Calculated properties

With HSE12, we obtain for an Ag_Mo center in tetragonal SrMoO4 (substitution level 1/4) a calculated gap between the highest occupied and lowest unoccupied levels of 2.109 eV, a net μ_spin per cell of 3 μB and a largest on-site spin moment of 0.737 μB.
With HSE06, we obtain for a neutral Nb_Ru center in TiNbWRu (Pmmm) (32-atom cell, μ_i = μ_i(pure element)) (remark: doubtful: it includes the strain energy of another functional's geometry) an E_form of 1.7 eV.
With PBEsol, we obtain for FeZn(110) (P4/mmm) (10.7 Å thick layer) a net spin moment of 1.1 μ_B/atom.
Calculations on a C_P center (next to 1 Ga and 3 In) in In5GaP6 (P2) (substitution level 1/12) with PBEsol yield a calculated maximum gap around the Fermi energy of 0.642 eV and a calculated gap between the highest occupied and lowest unoccupied levels of 0.000 eV.
With r2SCAN+D3(BJ), we obtain for In2Ga2S3Te (P3m1) a lattice parameter along the a axis of 3.855 Å and a unit-cell parameter c of 16.29 Å.
With r2SCAN+SOC, we obtain for a neutral As_In center (site 2 of 6) in In3AlN2As2 (Pm) (simulation box of 32 atoms) a N(E) within ~0.4 eV of E_F of 0.068 states/eV per atom.
Calculations on ZnNbF6 (P312) with PBEsol yield an atomic volume of 13 Å³ per atom.
Calculations on an As_Bi center in Sc4BiS2 (P2_1/m) (substitution level 1/4) with PBEsol yield a N(E) within ~0.4 eV of E_F of 0.586 states/eV per atom.
With PBEsol, we obtain for Br substituting for S in Y5SnS4 (I4/m) (1 in 12) a N(E) within ~0.4 eV of E_F of 0.400 states/eV per atom.
Calculations on a neutral Pt_Bi center in Pt5InBi (P4/mmm) (28-atom cell, μ_i = μ_i(pure element)) with r2SCAN yield an E_form of 1.1 eV.
With PET-OMAD-S (machine-learned potential), we obtain for Sr2PtZn (P2_1/m) a formation energy of -0.6 eV/atom.
With PET-MAD-S 1.6 (machine-learned potential), we obtain for a neutral Mg vacancy in MgGa5 (R32) (24-atom cell, Ga-rich) an E_form of 0.8 eV.